Simulation summary

Formula & Space group & Method & Result \\
\hline
Li2ZrHgCd2 & P4/mmm & linear response in r2SCAN & electron-phonon coupling constant λ 0.49 \\
delafossite AgFeO2 & R-3m & r2SCAN & effective hole mass m$_{h}$* along the direction of largest mass 1.805 m₀; energy separation to the next band at the valence band maximum 0.38 eV \\
CaIn$_{2}$Pb & P4/mmm & r2SCAN & ΔE$_{f}$ -0.40 eV atom⁻¹ \\
Bi$_{3}$LaS$_{6}$ & Pmn2$_{1}$ & a learned potential, on a structure that the potential relaxed and DFT didn't & MLIP-relaxed volume (no DFT relaxation) 24.78 Å³ per atom; energy of formation ΔE$_{f}$ from a machine-learned interatomic potential at the geometry optimized with that potential rather than DFT -0.851 eV atom⁻¹; MLIP energy above competing phases (MLIP-relaxed structure, no DFT relaxation) 12 meV atom⁻¹ \\
Au$_{2}$CaZn$_{3}$ & P6/mmm & r2SCAN & ΔE$_{f}$ -0.48 eV atom⁻¹ \\
LiO$_{4}$Ti$_{3}$ & Pm$\bar{3}$m & r2SCAN, from the Fermi surface & ⟨ħω_p⟩ 5.35 eV \\
CdK$_{2}$Sb$_{2}$Sr & Pmc2$_{1}$ & r2SCAN+rVV10 & electron DOS mass 0.15 m₀; lightest principal electron mass 0.11 m₀; largest principal value of the conduction-band effective mass tensor 0.23 m₀; energy separation to the next conduction band at the CBM 0.96 eV; hole DOS mass 1.05 m₀; hole effective mass in the lightest direction 0.40 m₀ \\
Lu$_{2}$NiPd & Fm$\bar{3}$m & r2SCAN & ΔE$_{f}$ -0.66 eV atom⁻¹ \\
Hg$_{3}$Os & Pm$\bar{3}$m & linear response in PBEsol & electron-phonon coupling constant λ 0.16 \\
AlPPt$_{5}$ & P4/mmm & PBEsol & line resistivity at 8 nm linewidth and 300 K (square cross-section) 46.7 μΩ-cm \\
SiSn$_{3}$Zr$_{5}$ & P6$_{3}$/mcm & r2SCAN & total magnetic moment per atom 0.00 μB per atom \\
α-titanium nitride iodide & Pmmn & r2SCAN+rVV10 & ρ 5.02 g cm⁻³; crystal binding energy relative to isolated atoms 5.11 eV atom⁻¹ \\